MgHg2ZnTe4 [P-4m2, No. 115] (+1% uniaxial strain along [001]) was studied in DFT-PBEsol, where its electron band mass equals 0.04 m₀. Cu2CdSiS2Se2 [C2, No. 5] was studied in DFT-r2SCAN, where its atomic volume equals 20.7 A^3/atom. Within DFT-r2SCAN, Y6C2N [C2/m, No. 12] is found to have a shortest center-to-vertex distance in the Y coordination polyhedron of 2.430 Å and a maximum distance from Y to its first-shell neighbors of 2.523 Å. Within DFT-HSE06, Hf4VC2N3 [I4mm, No. 107] is found to have a computed band gap of 0.00 eV.